First-principles data

Within one-shot HSE06 on r²SCAN+rVV10 orbitals and geometries, a free-standing (011) film of 8 cation layers cut from polar orthorhombic (Pca21) Hf0.5Zr0.5O2 (polar axis c, Hf and Zr in alternate planes, with 1 × (O replaced by NH) on each face per 37 Å² cell, faces named by its polarization as cut) (remark: not checked against measurements) is found to have a ΔE_bulk of the parent phase relative to the m-phase (P21/c) of 66.1 meV per cation. Within transition-state theory on r²SCAN+rVV10, the reaction [Cl]* + Hf(NMe2)4 → NMe2* + [Cl]Hf(NMe2)3 (Hf(NMe2)4 = tetrakis(dimethylamido)hafnium) at a full inhibitor layer of trichloro(propyl)silane (bound by Si(nPr)Cl3 → SiC3H7Cl2* + Cl*; 2.0 per nm²) on bare copper(111) (1.48 nm² supercell, gas pressure 10 Pa) (remark: not checked against measurements; from a constrained structure, not a true saddle; with estimated vibrations) is found to have a log₁₀ of the Arrhenius prefactor for the surface reaction starting from the adsorbed state, in s⁻¹, at 250 °C of 9.9 and a log10(k/s⁻¹) from the adsorbed state at 250 °C of 0.0. 1/2[1-10](111) slip in Rh [Fm-3m] was studied in PBEsol on r²SCAN geometries (remark: not checked against measurements), where its unstable stacking-fault energy, relaxed only along the normal equals 1055 mJ/m². Within ωB97M-V/SMD//B3LYP-D4, the aqueous cleavage of the Ge-O bond of GeF3-OGe(OH)3 (a cluster model of GeO2) by HF with H3O⁺ (3 further explicit waters, etchant at 1 mol/L, its parts already together, associative path) (remark: this method missed its lab check) is found to have a ΔG(separated reactants → reactant complex) at 25 °C of 31.9 kJ mol⁻¹, a free-energy difference at 25 °C (first intermediate, an adduct, minus separated reactants) of -4.6 kJ mol⁻¹, a ΔG(TS2, Ge–F formation + H transfer) vs. separated reactants at 25 °C of 16.7 kJ mol⁻¹, a G_rel of intermediate 2 (adduct, 25 °C, reference: reactants at infinite separation) of -40.4 kJ mol⁻¹, a free energy of adduct intermediate IM3 with respect to the isolated reactants at 25 °C of -38.5 kJ mol⁻¹ and a ΔG‡ of TS4 measured from the separated reactants at 25 °C (Ge–O scission and H transfer) of 0.2 kJ mol⁻¹. Within transition-state theory on optB88-vdW//r²SCAN+rVV10, the reaction O-H* + RuO4 → O-RuO3(OH)* on 4H-SiC(0001) surface with one OH group bonded to each topmost Si (0.98 nm² supercell, gas pressure 10 Pa) (remark: r2SCAN+rVV10 missed its lab check on sticking probabilities; a higher saddle may lie on the way; on the hexagonally stacked one of this polytype's two terraces; the path was followed in a higher electronic state) is found to have a log10 of the rate constant of the reverse reaction in s⁻¹ at 250 °C of 11.1. An O atom (bonded to 1 In, 1 Ga and 1 Zn; 3.46 Å from the defect) at interstitial H (charge +1; as a hydroxyl; nearest metals Zn at 2.3 Å, Zn at 2.4 Å, Zn at 2.5 Å, In at 2.5 Å and In at 2.7 Å) in InGaZnO4 in the amorphous state was studied in r2SCAN (remark: such values missed their lab check; a learned potential made the glass), where its NQCC C_Q for ¹⁷O equals 3.89 MHz and its quadrupole asymmetry parameter η equals 0.56. gaseous Hf(OMe)2 (name: dimethoxohafnium) was studied in ωB97X-D3(BJ), where its zero-point energy correction equals 2.264 eV. Within PBEsol, LuCoC2 [Amm2] (structure optimized with r2SCAN, axes chosen so that c > b > a) is found to have a ballistic conductance per unit area across the (111) plane of 0.428 ×10¹⁵ S/m². Within r2SCAN, C_i diffusion in Ni3Si [Pm-3m] (at the highest-energy saddle point for 3D diffusion, C coordinated by 4 Ni) (remark: rough, from a coarse k-mesh) is found to have a relaxation volume of 11.4 Å3. the removal of one oxygen atom from an isolated ReO2(NH2) molecule to leave ReO(NH2) was studied in r²SCAN-D4//ωB97X-D3(BJ) (remark: not checked against measurements), where its bond dissociation energy (BDE) at 0 K equals 7.47 eV. The Zn–vacancy pair (Va_Si–Zn_Si) in Si-I (N↑ − N↓ equivalent to 1 μB at q = -1 and 2 μB at q = -2, higher-lying local minimum at q = -2) was studied in HISS (remark: it has rearranged away from the named sites; the spin is unsure; this method missed its lab check), where its trap level E_t − E_v (2-/-) equals 1.11 eV and its trap depth E_c − E_t (2-/-) equals 0.31 eV. Within HSE06-D3(BJ)//r²SCAN+rVV10 with a CCSD(T) cluster correction, the etch step (*O)3SiF + COF2(g) → (*O)2SiF2 + *OCOF (COF2 breaking the Si-O back bond) on amorphous SiO2 with 4.1 OH per nm² (at the Si that starts bonded to F at 1.58, O at 1.60, O at 1.61 and O at 1.63 Å, whose 1.63 Å bond breaks, 1.45 nm² cell) (remark: r2SCAN+rVV10 missed its lab check on barriers; one patch of a glass that a learned potential made; one site of one small amorphous model; the reference surface relaxed to a lower form; the surface is metastable, as it has a lower form) is found to have an intrinsic activation barrier (referenced to the adsorbed reactants) of 2.17 eV, a barrier height relative to the separated reactants of 1.75 eV, a backward barrier of 3.45 eV and an overall barrier height (largest energy of any state relative to any preceding state) of 2.17 eV. Within HSE06 on r²SCAN geometries, an excess La atom in non-crystalline La2O3 (E_F = E_g/2 above the VBM) (remark: not checked against measurements; a learned potential made the glass) is found to have a stable charge state q of 3 e. N on O's site in amorphous In-Ga-Zn oxide (In:Ga:Zn = 10:1:1) (at an O site originally bonded to Ga at 1.86 Å, In at 2.18 Å, In at 2.24 Å, In at 2.28 Å) was studied in r2SCAN (remark: a learned potential made the glass; not checked against measurements, and a related check on crystals missed; one site in one model), where its V_O filling energy per ½N2 (charge 0 vacant, -1 occupied, ε_F at the CBM, negative if energy is released) equals 0.08 eV and its V_O filling energy per ½N2 (charge +2 vacant, -1 occupied, ε_F at the CBM, negative if energy is released) equals 0.74 eV. The reaction H(g) → H(surface) on initially bare wurtzite ZnO(10-10), after adsorbing 1.5 H per nm² (1.34 nm² cell) was studied in HSE06//r²SCAN+rVV10 (remark: not checked against measurements), where its mean ΔE_rxn from zero up to this coverage equals -2.56 eV. Y2Ni2Sn [Immm] (structure optimized with r2SCAN, axes chosen so that c > b > a) was studied in HSE06 + Boltzmann transport with a constant mean free path (remark: the same calculation in r2SCAN missed its lab check), where its n_H(295 K) from the magnitude of the mean Hall coefficient equals 2.70 ×10²² cm⁻³ and its Hall mobility per nm of mean free path at 295 K equals 1.28 cm² V⁻¹ s⁻¹.